First-principles data

Within r2SCAN+rVV10, a single Mo adatom on Cu(100) with Pd in a quarter of its top layer (remark: this method missed its lab check on metal adatoms; the added element's arrangement is assumed) is found to have an adatom adsorption energy, E_ads = E(slab+atom) − E(slab) − E(atom) of -2.747 eV.
Within RPBE, one Ru ad-atom on Ru(0001) covered by 1.0 ML of pseudomorphic Au (remark: the same calculation in r2SCAN+rVV10 missed its lab check on metal adatoms; the added element's arrangement is assumed) is found to have an adatom adsorption energy, E_ads = E(slab+atom) − E(slab) − E(atom) of -2.237 eV.
a single adatom of Mo on the W(110) substrate capped with one pseudomorphic Nb layer was studied in GGA-PBEsol (remark: the same calculation in r2SCAN+rVV10 missed its lab check on metal adatoms; the added element's arrangement is assumed), where its adatom adsorption energy, E_ads = E(slab+atom) − E(slab) − E(atom) equals -5.015 eV.